Computed values

Within r²SCAN, KCu2Se2 (I4/mmm) is found to have a shear modulus of 16 GPa and a Young's modulus (Y) of 42 GPa.